{"formula": "underdense amorphous InGaZnO4 of density 5.53 g/cm³", "case": "Ga atom (bonded to 5 O; 2.85 Å from the defect) at interstitial H (charge -1; as a hydroxyl; nearest metals Zn at 2.6 Å, In at 2.8 Å, Ga at 2.9 Å, Ga at 2.9 Å and In at 3.1 Å)", "xc": "r²SCAN", "remark": "such values missed their lab check; a learned potential made the glass; it may ionize in a larger cell; metals trap two of the electrons, and in HSE06 such forms are almost never as stable as charge +1", "⁷¹Ga C_Q [MHz]": -16.0, "EFG tensor asymmetry": 0.74}